## CaPd2As2 (space group I4/mmm)
rSCAN results
D(E) averaged from about 0.2 eV below to about 0.2 eV above EF: 0.375 states/eV per atom

## OsSi (space group Pm-3m)
PBE+SOC results
remark: doubtful
D(E) averaged from about 0.2 eV below to about 0.2 eV above EF: 0.122 states/eV per atom

## PdNi3Sn2Si2 (space group Pm), -1% (001) biaxial strain
WC results
D(E) averaged from about 0.2 eV below to about 0.2 eV above EF: 0.482 states/eV per atom
E_strain: 1.533 meV per atom
mean in-plane normal stress in the tension-positive convention: -1.352 GPa

## L10 NiFe (space group P4/mmm), +1% axial strain in the [100] direction
DFT-PBEsol results
D(E) averaged from about 0.2 eV below to about 0.2 eV above EF: 0.646 states/eV per atom
mean carrier speed at the Fermi energy: 4.548 10⁵ m/s
spin polarization ratio near the Fermi energy: -34.50 %
largest local magnetic moment (spin contribution): 2.550 Bohr magnetons
experiment: unstrained Fe0.5Ni0.5 (alloy, Fm-3m): ordered moment = 2.6 μB (for Fe, neutron diffraction and magnetometry)

## VZrCN (space group P3m1), using the VNbCN cell parameters
DFT (r2SCAN) results
D(E) averaged from about 0.2 eV below to about 0.2 eV above EF: 0.720 states/eV per atom
mean carrier speed at the Fermi energy: 2.552 10⁵ m/s

## PtSi (space group Pm-3m), on the lattice of CoSi
DFT (r2SCAN) results
D(E) averaged from about 0.2 eV below to about 0.2 eV above EF: 0.199 states/eV per atom
mean carrier speed at the Fermi energy: 12.25 10⁵ m/s

## ordered Mg0.375Cd0.625 (space group P3m1), +3% [1-100] uniaxial strain, lateral dimensions fixed
DFT-PBEsol results
D(E) averaged from about 0.2 eV below to about 0.2 eV above EF: 0.368 states/eV per atom
σ_uniaxial (tensile > 0): 1.885 GPa

## WNb2 (space group Fmmm), using the WMo2 cell parameters
DFT-PBE results
D(E) averaged from about 0.2 eV below to about 0.2 eV above EF: 0.744 states/eV per atom
mean carrier speed at the Fermi energy: 6.735 10⁵ m/s

## CoNiSi2 (space group Pmm2)
DFT (r2SCAN) results
D(E) averaged from about 0.2 eV below to about 0.2 eV above EF: 0.241 states/eV per atom
mean carrier speed at the Fermi energy: 5.239 10⁵ m/s
spin polarization ratio near the Fermi energy: -27.50 %
largest local magnetic moment (spin contribution): 0.578 Bohr magnetons

## SrNbAsS6 (space group P312)
RPBE results
remark: doubtful
D(E) averaged from about 0.2 eV below to about 0.2 eV above EF: 0.224 states/eV per atom

## CoRu (space group Pm-3m)
DFT (r2SCAN) results
D(E) averaged from about 0.2 eV below to about 0.2 eV above EF: 0.738 states/eV per atom
mean carrier speed at the Fermi energy: 4.442 10⁵ m/s
spin polarization ratio near the Fermi energy: -47.37 %
largest local magnetic moment (spin contribution): 2.312 Bohr magnetons

## CrW2CN2 (space group Amm2), +0.5% axial strain in the [100] direction
DFT-PBE results
D(E) averaged from about 0.2 eV below to about 0.2 eV above EF: 0.507 states/eV per atom
E_strain: 0.655 meV per atom
σ_uniaxial (tensile > 0): 4.168 GPa

## FeB-type TiSi (space group Pnma), at 7.5 GPa
DFT (LDA) results
D(E) averaged from about 0.2 eV below to about 0.2 eV above EF: 0.275 states/eV per atom

## Ir2Cu3Al3 (space group P-6m2)
DFT-PBEsol results
D(E) averaged from about 0.2 eV below to about 0.2 eV above EF: 0.400 states/eV per atom

## LaCu4Ni (space group Cmmm), -3% (001) biaxial strain
RPBE results
D(E) averaged from about 0.2 eV below to about 0.2 eV above EF: 0.542 states/eV per atom

## Ni3GeO4 (space group Cm), +2% [001] uniaxial strain, lateral dimensions fixed
rev-vdW-DF2 results
D(E) averaged from about 0.2 eV below to about 0.2 eV above EF: 0.494 states/eV per atom
spin polarization ratio near the Fermi energy: -13.67 %
largest local magnetic moment (spin contribution): 1.425 Bohr magnetons
E_strain: 2.296 meV per atom
σ_uniaxial (tensile > 0): 2.555 GPa